Computed values

When O2Si (P6422, hexagonal) is calculated with DFT-PBE, the average electron effective mass is 0.52 m₀. In experiments on O2Si (amorphous), the electron mass is 0.5 m_e (film, tunnelling effective mass, thermally grown thin oxide, Fowler-Nordheim tunnelling).